Calculated properties

| Crystal | Case | Theory | Remark | Band position (harmonic approximation) [cm⁻¹] |
|---|---|---|---|---|
| SiO2(101) (α-cristobalite, 4.9 single silanols/nm²) | band of the torsion of OH bonded to Si (mixed with the antisymmetric Ru-C stretch of C bonded to O and Ru; one mode per cell) at the reacting site after the step Ru(chd)(CO)3 → Ru(chd)(CO)2* + CO (chd = 1,3-cyclohexadiene), lateral cell size 1.6 nm² | PBEsol | such values missed their lab check in r2SCAN+rVV10; the product may have lower forms | 545 |